DFT results

Within r²SCAN ΔSCF on r²SCAN+rVV10 geometries, a surface Hf atom (bonded to 6 O, and to C of the adsorbate; 1.1 Å below the adsorbate-free surface's top heavy atom) beside reacted AlMe2(OiPr) (split into C4H10AlO (on Hf and O) and CH3 (on Hf)) on HfO2(001) (monoclinic, clean surface) (coverage 0.95 × 10¹⁴ cm⁻²) (remark: its lab check passed, but had no case like this; the surface is metastable, as it has a lower form; other products may be lower; less sure for a transition metal in a compound) is found to have a core-level Hf 4f7/2 binding-energy shift (relative to the substrate's own line) of -0.11 eV, an initial-state part of the Hf 4f7/2 shift (relative to the substrate's own line) of -0.14 eV and a final-state (screening) part of the Hf 4f7/2 shift (relative to the substrate's own line) of 0.03 eV.